{"formula": "InGaZnO4 in the amorphous state", "case": "In atom (bonded to 5 O; 2.21 Å from the defect) at an O vacancy (charge +2; the missing O was bonded to 3 In; nearest metals In at 2.1 Å, In at 2.2 Å, In at 2.2 Å, Zn at 3.0 Å and In at 3.2 Å)", "xc": "DFT-r2SCAN", "remark": "such values missed their lab check, which had only other elements; a learned potential made the glass", "quadrupole coupling C_Q of ¹¹⁵In [MHz]": -237, "field-gradient asymmetry η": 0.65}